ScGe [Cmcm], -0.8% biaxial strain in the (001) plane; HSE; lowest optical phonon at the zone centre (negative if imaginary) 118.5 cm⁻¹
monoclinic Ca2SrTeSe2 [Cm, monoclinic]; mBEEF (remark: doubtful); electron effective mass 0.41 m_e
Pb5S4Se [R-3m]; GGA-PBEsol; shear modulus (Hill average) 32.36 GPa; Young's modulus (Hill average) 81.99 GPa; elastic constant C11 99.80 GPa; elastic constant C12 30.55 GPa; elastic constant C13 45.68 GPa
CaCuAl [P4/nmm], on the lattice of CaPtAl; GGA-PBEsol; resistivity times mean free path, ρλ (along c) 31.46 10⁻¹⁶ Ω m²